dissociation of adsorbed SiOCH<sub>3</sub> into adsorbed CH<sub>3</sub>O and an adsorbed Si atom on Si-terminated NbSi<sub>2</sub>(10-12)
functional: r2SCAN+rVV10//rev-vdW-DF2
remark: not checked against measurements
reaction energy with each species adsorbed separately: -0.12 eV

F on O's site in amorphous In-Ga-Zn oxide (In:Ga:Zn = 1:1:4), at an O site originally bonded to Zn at 1.87 Å, Zn at 1.92 Å, Zn at 1.93 Å, In at 2.24 Å
functional: HISS
remark: a learned potential made the glass; not checked against measurements; one site in one model
E<sub>c</sub> − ε(1+/1-): -0.28 eV

interstitial-type O defect near the boundary of non-crystalline SiO<sub>2</sub> on non-crystalline InGaZnO<sub>4</sub>, 1.1 Å into the amorphous InGaZnO4 from interface 2, bonded to 3 In at charge +2, bonded to 1 Ga + 2 Zn at charge -2
functional: HISS
remark: one site in one model; a metastable level in HSE06; the glass itself may hold the carrier; the defect moves or rebonds away from this site; the same calculation in HSE06 missed its lab check
defect level (0/-1) above E<sub>V</sub> of a-InGaZnO<sub>4</sub>: 2.59 eV

amorphous InGaZnO4 of low density (5.53 g/cm³), O atom (bonded to 1 Ga and 2 Zn; 3.59 Å from the defect) at an O vacancy holding one H (charge -1; as H on metal; the missing O was bonded to 2 In and 1 Zn; nearest metals In at 2.0 Å, In at 2.1 Å, Zn at 2.7 Å, Zn at 3.5 Å and In at 3.6 Å)
functional: r2SCAN meta-GGA
remark: not checked against measurements; a learned potential made the glass; it may ionize in a larger cell; metals trap two of the electrons, and in HSE06 such forms are almost never as stable as charge +1; without the cell's charged background, about 0.2 eV higher per unit of positive charge; with the core hole its sign may differ
initial-state O 1s core-level shift (CLS) from the mean O binding energy in the defect-free film: -0.12 eV
change in the atom's initial-state O 1s binding energy on introducing the defect: -0.10 eV

SiH<sub>4</sub>* + Cl* → SiH<sub>3</sub>* + HCl* on Mo(110) (5.3 Cl/nm² precoverage), 1.12 nm² cell
functional: optB88-vdW//rev-vdW-DF2
remark: not checked against measurements; the layer rearranges into a higher form than its reference, and a lower one may exist; it may split as it lands; an adsorbed state may be short-lived
reaction energy with each species adsorbed separately: 1.39 eV

polar orthorhombic (Pca21) HfO<sub>2</sub> with Ce on 3.12% of the cation sites, stress-free, one quasi-random Hf31CeO64 cell, uniform polarization reversal with oxygen crossing the cation planes, through Pbcm
functional: HSE06 on r2SCAN+rVV10 geometries
remark: not checked against measurements
ferroelectric switching barrier: 197.6 meV per formula unit

NH<sub>3</sub> adsorbed on the bare (110) facet of Ta, coverage 0.81 per nm², intact
functional: r2SCAN+rVV10
remark: this method missed its lab check
E<sub>ads</sub> (negative for stable adsorption): -1.24 eV

SiCl2CH3* ⟶ SiClCH3* + Cl* at the Si-terminated (011) facet of PtSi (lattice constants b < a < c)
functional: rev-vdW-DF2
remark: this method missed its lab check
activation energy (E<sub>a</sub>) relative to the adsorbed reactant state: 0.41 eV